Computed values

## CrB-type YGe in Cmcm
mBEEF results
D(E) averaged from about 0.2 eV below to about 0.2 eV above E$_{F}$: 0.471 states/eV per atom
⟨v$_{F}$⟩: 4.985 10⁵ m/s

## (001) ordered Ga$_{0.2}$Al$_{0.8}$N surface in Immm, orthorhombic, 21.7 Å slab
DFT-PBEsol results
VBM depth below vacuum: 4.58 eV

## AmCl3 in P63/m, (0001) surface, 6.2 Å film
PBEsol+U results
magnetic moment: 1.50 μB per atom

## V$_{2}$Sn$_{3}$Se$_{10}$ in C2/m, monoclinic
PBEsol+DMFT results
max. long-lived d moment (PM state): 1.121 μB
maximum instantaneous local moment of a d shell: 2.029 μB
quasiparticle mass enhancement: 1.982

## Ba$_{3}$As$_{2}$Sb in P$\bar{6}$2m, hexagonal
revTPSS results
remark: doubtful: it includes the strain energy of another functional's geometry
formation energy from the elements: -1.11 eV per atom

## Cu$_{2}$ZnGa$_{2}$Se$_{5}$ in Cm, monoclinic
MACE-MPA-0 (machine-learned potential) results
bulk modulus: 58 GPa

## In$_{3}$Al$_{2}$AsSb$_{4}$ in I$\bar{4}$m2, tetragonal
r2SCAN+D3(BJ)-ATM results
CBM effective mass: 0.05 m_e

## Mo$_{6}$CoPt in P4/mmm, tetragonal, neutral C interstitial, supercell size: 32 atoms, reference: pure elements
DFT-HSE06 results
remark: doubtful: it includes the strain energy of another functional's geometry
formation enthalpy: -0.94 eV

## Na$_{4}$Zn$_{2}$FeCuF$_{12}$ in Cm, monoclinic
DFT-PBEsol results
average volume per atom: 11.6 Å^3/atom

## H$_{6}$AlO$_{4}$I in C2/c, monoclinic, Te atom occupying an I lattice site, site fraction 1/4
AM05 results
remark: doubtful: it includes the strain energy of another functional's geometry
ΔE$_{sub}$: 2.49 eV

## Mn$_{4}$FeNi$_{5}$ in P4/mmm, tetragonal
PET-OMat-S (machine-learned potential) results
remark: without LO-TO splitting
highest-frequency Γ mode without LO–TO splitting: 256 cm^-1

## MgPbBr$_{4}$ in P2/m, monoclinic
r2SCAN+D3(BJ) results
lattice parameter along the a axis: 6.286 Å
b-axis length: 4.030 Å
unit cell dimension c: 7.356 Å

## ScMnPb in P4/nmm
DFT-r2SCAN results
lattice parameter along the a axis: 4.203 Å
unit cell dimension c: 7.445 Å
ρ: 7.754 g/cm^3
average distance from each atom to its closest neighbor: 2.941 Å
average distance d$_{avg}$ from Pb to the 9 nearest atoms: 2.962 Å

## Pd2In3 in P-3m1, Sn substituting for Pd, 16.7% Sn
r2SCAN+SOC results
D(E) averaged from about 0.4 eV below to about 0.4 eV above E$_{F}$: 0.345 states/eV per atom

## (110) MgMnRhPt surface in F$\bar{4}$3m, cubic, 4.3 Å slab
TASK results
E$_{vac}$ − E$_{F}$: 3.86 eV

## Ti$_{2}$WRh in P4/mmm, tetragonal
DFT-HSE06 results
theoretical band gap E$_{g}$: 0.00 eV

## (010) PdNiGe$_{2}$ surface in P2$_{1}$/m, monoclinic, 5.3 Å slab
MACE-MPA-0 (machine-learned potential) results
E$_{surf}$: 1.15 J m-2

## Cr$_{4}$AlTe$_{8}$ in F$\bar{4}$3m, cubic
DFT-PBEsol results
elastic tensor component C$_{44}$: 9.97 GPa
maximum local spin moment: 2.928 μB
Poisson's ratio ν$_{H}$ in the Hill approximation: 0.374
aggregate compressional wave velocity V$_{P}$: 2.989 km/s
shear sound speed (polycrystalline): 1.341 km/s
Debye temperature from elastic constants: 151.7 K

## (11$\bar{2}$0) Al$_{2}$B$_{2}$P$_{3}$As surface in P3m1, trigonal, 7.0 Å slab
PBEsol+D3 results
remark: doubtful: it includes the strain energy of another functional's geometry
E$_{surf}$: 0.67 J m-2

## NbAu in Cmme, (100) surface, 5.4 Å film
DFT-r2SCAN results
E$_{surf}$: 1.83 J m-2

## IrPTe in P2$_{1}$/c, monoclinic
optPBE-vdW results
bulk modulus: 134 GPa

## NiCu2 in P-3m1, (10-11) surface, 10.2 Å film
HSE12s results
remark: doubtful: it includes the strain energy of another functional's geometry
E$_{surf}$: 1.36 J m-2

## RaCa$_{2}$As$_{2}$ in P$\bar{3}$m1, trigonal
vdW-DF-cx results
theoretical smallest direct gap: 1.459 eV

## (100) NiHfAs$_{2}$ surface in P4/nmm, tetragonal, 7.6 Å slab
DFT-r2SCAN results
E$_{surf}$: 1.30 J m-2

## (10$\bar{1}$1) Co$_{3}$Cu$_{2}$ surface in R$\bar{3}$m, rhombohedral, 4.3 Å slab
optB88-vdW results
E$_{vac}$ − E$_{F}$: 4.57 eV

## ZrSe$_{2}$Br$_{2}$ in C2/m, monoclinic
DD-RSH-CAM results
theoretical width of the largest electronic gap close to E$_{F}$: 2.454 eV
theoretical HOMO-LUMO energy gap ΔE$_{HL}$: 2.454 eV

## La2ZrPd9 in P4/mmm, neutral Pd vacancy (site 4 of 4), 24-atom cell
DFT-r2SCAN results
average nearest-neighbor outward relaxation at the defect site: -0.020 Å
largest displacement of a host atom: 0.114 Å

## Sc$_{2}$Te$_{3}$ (scandium(III) telluride) in Fddd, orthorhombic
HSEsol results
theoretical band gap E$_{g}$: 0.61 eV

## Mn$_{4}$GaGe in Cmcm, orthorhombic
SevenNet-l3i5 (machine-learned potential) results
Debye temperature from elastic constants: 256.5 K

## Sc4Ru2PdGa in R-3m, (11-20) surface, 4.5 Å film
DFT-r2SCAN results
E$_{vac}$ − E$_{F}$: 3.38 eV

## (10$\bar{1}$0) Sr$_{6}$AlSb$_{2}$ surface in P$\bar{6}$2m, hexagonal, 14.9 Å slab
DFT-r2SCAN results
D(E) averaged from about 0.2 eV below to about 0.2 eV above E$_{F}$: 0.604 states/eV per atom

## CoAgAl$_{2}$ in I$\bar{4}$m2, tetragonal
DFT-PBEsol results
D(E) averaged from about 0.4 eV below to about 0.4 eV above E$_{F}$: 0.486 states/eV per atom